Computed values

low-density amorphous InGaZnO4 (5.24 g/cm³), In atom (bonded to 6 O; 3.36 Å from the defect) (the higher in coupling of 2 such) at an O vacancy holding two H (charge 0; as two H on metals; the missing O was bonded to 2 Ga and 1 Zn; nearest metals Ga at 1.9 Å, Zn at 2.1 Å, Ga at 2.2 Å, In at 3.4 Å and Ga at 3.7 Å)
functional: r2SCAN meta-GGA
remark: such values missed their lab check, which had only other elements; a learned potential made the glass
quadrupole coupling C_Q of ¹¹⁵In: -264 MHz
field-gradient asymmetry η: 0.26